Calculated properties

Within r²SCAN+rVV10, Si(111), with one H on each top Si atom, after adsorbing 0.9 HF per nm² (1.15 nm² cell) (remark: a rebuilt layer, which a real surface needn't reach) is found to have a q_F from Bader charge analysis, averaged over added F with 1 Si in the first coordination shell of -0.88 e and a mean F-Si bond length for added F bonded to 1 Si of 1.624 Å. Within r²SCAN+rVV10, initially bare Al(110), after adsorbing 2.2 I per nm² (0.90 nm² cell) is found to have a q_I from Bader charge analysis, averaged over added I with 2 Al in the first coordination shell of -0.75 e and a mean I-Al bond length for added I bonded to 2 Al of 2.786 Å. the surface of amorphous HfO$_{2}$, initially clean, with HBr adsorbed at an areal density of 5.0 nm⁻² (1.20 nm² cell) was studied in r²SCAN+rVV10 (remark: a rebuilt layer, which a real surface needn't reach; one patch of a glass that a learned potential made), where its q_H from Bader charge analysis, averaged over added H with 1 O in the first coordination shell equals 0.62 e and its mean H-O bond length for added H bonded to 1 O equals 0.976 Å. initially clean anatase TiO$_{2}$(101) after substitution of 2.6 O atoms per nm², each by 2 Br (1.16 nm² cell) was studied in r²SCAN+rVV10, where its q_Br from Bader charge analysis, averaged over added Br with 1 Ti in the first coordination shell equals -0.46 e and its mean Br-Ti bond length for added Br bonded to 1 Ti equals 2.373 Å. O-covered Ru(0001) at a coverage of 4.0 O atoms/nm², starting from the clean surface (0.76 nm² cell) was studied in r²SCAN+rVV10, where its mean Bader charge (added O bonded to 3 Ru, in an hcp hollow) equals -0.93 e and its mean O-Ru bond length (added O bonded to 3 Ru, in an hcp hollow) equals 1.999 Å. Within r²SCAN+rVV10, O-covered Cu(100) at a coverage of 23.7 O atoms/nm², starting from the clean surface (1.01 nm² cell) (remark: a rebuilt layer, which a real surface needn't reach; its electronic state is in doubt; r2SCAN+rVV10's magnetism here may be an artefact) is found to have an average net charge from Bader analysis per added O atom coordinated by 4 Cu and located over 0.6 Å lower than at least one of them of -1.11 e and a ⟨d(O–Cu)⟩ for added O with 4-fold Cu coordination and at least one bonded Cu more than 0.6 Å above it of 1.900 Å. a rearranged form of bare β-Si3N4(0001), after replacing 2 N by 3 O at 0.7 places per nm² (1.50 nm² cell) was studied in r²SCAN+rVV10, where its q_O from Bader charge analysis, averaged over added O with 2 Si in the first coordination shell equals -1.66 e and its mean O-Si bond length for added O bonded to 2 Si equals 1.667 Å. Within r²SCAN+rVV10, initially bare cubic TaN(100) with 5.2 N per nm² removed and 3 F put in place of each (0.77 nm² cell) (remark: a rebuilt layer, which a real surface needn't reach; r2SCAN+rVV10's magnetism here may be an artefact; the slab may be too thin; the starting surface has a lower form) is found to have an average net charge from Bader analysis per added F atom coordinated by 2 Ta and located over 0.6 Å lower than at least one of them of -0.77 e and a ⟨d(F–Ta)⟩ for added F with 2-fold Ta coordination and at least one bonded Ta more than 0.6 Å above it of 2.083 Å. Within r²SCAN+rVV10, the initially clean, siloxane-terminated α-quartz SiO$_{2}$(0001) surface after adsorption of 1.4 HBr molecules per nm² (1.44 nm² cell) (remark: a rebuilt layer, which a real surface needn't reach) is found to have a q_H from Bader charge analysis, averaged over added H with 1 O in the first coordination shell of 0.64 e and a mean H-O bond length for added H bonded to 1 O of 0.972 Å. Within r²SCAN+rVV10, a rearranged form of bare β-Ga2O3(010), after replacing 10.2 O per nm² by S (1.37 nm² cell) (remark: a rebuilt layer, which a real surface needn't reach) is found to have a q_S from Bader charge analysis, averaged over added S with 3 Ga in the first coordination shell of -0.88 e and a mean S-Ga bond length for added S bonded to 3 Ga of 2.353 Å. Within r²SCAN+rVV10, initially pristine wurtzite ZnO(10$\bar{1}$0) with HF adsorbed at 8.9 nm⁻² (1.34 nm² cell) (remark: a rebuilt layer, which a real surface needn't reach) is found to have a q_F from Bader charge analysis, averaged over added F with 2 Zn in the first coordination shell of -0.76 e and a mean F-Zn bond length for added F bonded to 2 Zn of 1.938 Å. AlN(10-10), with one OH on each top Al and one H on each top N, after adsorbing 6.5 HCl per nm² (0.93 nm² cell) was studied in r²SCAN+rVV10 (remark: a rebuilt layer, which a real surface needn't reach; the starting surface has a lower form), where its mean Bader charge (added Cl held by hydrogen bonds alone) equals -0.77 e. Within r²SCAN+rVV10, the surface formed by adsorbing H atoms on bare amorphous InGaZnO$_{4}$ at an areal density of 5.2 nm⁻² (1.16 nm² cell) (remark: a rebuilt layer, which a real surface needn't reach; one patch of a glass that a learned potential made) is found to have a q_H from Bader charge analysis, averaged over added H with 1 O in the first coordination shell of 0.59 e and a mean H-O bond length for added H bonded to 1 O of 0.969 Å. HF-modified α-Al$_{2}$O$_{3}$(0001) (15.3 molecules/nm² adsorbed on the bare surface) (1.37 nm² cell) was studied in r²SCAN+rVV10 (remark: a rebuilt layer, which a real surface needn't reach), where its q_F from Bader charge analysis, averaged over added F with 2 Al in the first coordination shell equals -0.90 e and its mean F-Al bond length for added F bonded to 2 Al equals 1.819 Å. Within r²SCAN+rVV10, Cl-covered Mo(100) at a coverage of 5.1 Cl atoms/nm², starting from the clean surface (0.79 nm² cell) (remark: a rebuilt layer, which a real surface needn't reach; r2SCAN+rVV10's magnetism here may be an artefact) is found to have a q_Cl from Bader charge analysis, averaged over added Cl with 2 Mo in the first coordination shell of -0.62 e and a mean Cl-Mo bond length for added Cl bonded to 2 Mo of 2.482 Å. Within r²SCAN+rVV10, 4H-SiC(0001), with one H on each top Si atom, after adsorbing 6.1 H per nm² (0.98 nm² cell) (remark: a rebuilt layer, which a real surface needn't reach; on the hexagonally stacked one of this polytype's two terraces) is found to have a q_H from Bader charge analysis, averaged over added H with 1 C in the first coordination shell of 0.02 e and a mean H-C bond length for added H bonded to 1 C of 1.089 Å. Within r²SCAN+rVV10, MgO(100) (initially clean) + 2.8 HF(ads) per nm² (1.41 nm² cell) (remark: a rebuilt layer, which a real surface needn't reach) is found to have a q_F from Bader charge analysis, averaged over added F with 2 Mg in the first coordination shell of -0.91 e and a mean F-Mg bond length for added F bonded to 2 Mg of 1.916 Å. Within r²SCAN+rVV10, initially bare Si0.5Ge0.5(100), with buckled dimers (p(2×2)), after adsorbing 4.9 F per nm² (1.23 nm² cell) (remark: a rebuilt layer, which a real surface needn't reach; one random arrangement of the alloy) is found to have a q_F from Bader charge analysis, averaged over added F with 1 Si in the first coordination shell of -0.87 e and a mean F-Si bond length for added F bonded to 1 Si of 1.593 Å. Within r²SCAN+rVV10, H-covered Ir(111) at a coverage of 15.7 H atoms/nm², starting from the clean surface (0.76 nm² cell) is found to have a mean atoms-in-molecules (AIM) charge on added H attached to 3 Ir in an fcc hollow of -0.11 e and a d$_{avg}$(H–Ir) for fcc-hollow H adatoms each bound to 3 Ir of 1.869 Å. the initially bare (010) surface of α-MoO$_{3}$ after O → 2 F exchange at 0.8 O sites per nm² (1.29 nm² cell) was studied in r²SCAN+rVV10 (remark: the slab may be too thin), where its average net charge from Bader analysis per added F atom coordinated by 2 Mo and located over 0.6 Å lower than at least one of them equals -0.72 e and its ⟨d(F–Mo)⟩ for added F with 2-fold Mo coordination and at least one bonded Mo more than 0.6 Å above it equals 2.146 Å. initially bare Ge(100), with buckled dimers (p(2×2)), after adsorbing 6.3 HF per nm² (1.28 nm² cell) was studied in r²SCAN+rVV10 (remark: a rebuilt layer, which a real surface needn't reach), where its q_F from Bader charge analysis, averaged over added F with 1 Ge in the first coordination shell equals -0.74 e and its mean F-Ge bond length for added F bonded to 1 Ge equals 1.767 Å. Br-covered Au(100) at a coverage of 5.9 Br atoms/nm², starting from the clean surface (1.34 nm² cell) was studied in r²SCAN+rVV10, where its q_Br from Bader charge analysis, averaged over added Br with 2 Au in the first coordination shell equals -0.27 e and its mean Br-Au bond length for added Br bonded to 2 Au equals 2.586 Å. H/RuAl(110) with 23.9 H atoms nm⁻² adsorbed on the originally clean surface (1.00 nm² cell) was studied in r²SCAN+rVV10 (remark: r2SCAN+rVV10's magnetism here may be an artefact), where its q_H from Bader charge analysis, averaged over added H with 1 Ru in the first coordination shell equals -0.19 e and its mean H-Ru bond length for added H bonded to 1 Ru equals 1.611 Å. the clean C(100)-(2×1) surface of diamond, with symmetric dimers, after uptake of 2.0 F atoms/nm² (1.01 nm² cell) was studied in r²SCAN+rVV10 (remark: r2SCAN+rVV10's magnetism here may be an artefact), where its q_F from Bader charge analysis, averaged over added F with 1 C in the first coordination shell equals -0.67 e and its mean F-C bond length for added F bonded to 1 C equals 1.364 Å. Within r²SCAN+rVV10, Cl-covered W(110) at a coverage of 1.2 Cl atoms/nm², starting from the clean surface (0.85 nm² cell) is found to have a q_Cl from Bader charge analysis, averaged over added Cl with 3 W in the first coordination shell of -0.64 e and a mean Cl-W bond length for added Cl bonded to 3 W of 2.545 Å. Within r²SCAN+rVV10, fluorinated bixbyite In$_{2}$O$_{3}$(111), with 3.4 bridging F per nm², after replacing 1.1 O per nm² by 2 F each (1.78 nm² cell) is found to have a q_F from Bader charge analysis, averaged over added F with 2 In in the first coordination shell of -0.77 e and a mean F-In bond length for added F bonded to 2 In of 2.147 Å.